When the (321) surface of MnGa4 [Im-3m] is calculated with DFT (r2SCAN), the work function is 4.3 eV. When the (310) facet of MnIn₄ [Im3̄m, no. 229] is calculated with DFT (r2SCAN), the work function is 3.9 eV. We ran DFT (r2SCAN) on the (103) facet of Fe₂Be [I4/mcm, no. 140] and found that its work function is 4.1 eV. We ran DFT (r2SCAN) on the (101̄2) facet of hexagonal MnNiGa and found that its work function is 4.5 eV.